Q: What does SOGGA11-X give for Pb$_{6}$SnSe$_{4}$Te$_{3}$ [Cm]?
A: The calculated largest energy gap near the Fermi level is 2.053 eV and the calculated energy separation between the highest filled and lowest empty states is 2.053 eV.

Q: What does SevenNet-l3i5 (machine-learned potential) give for HfCoNiIn [F-43m]?
A: The cell volume per atom is 15.5 Å³/atom.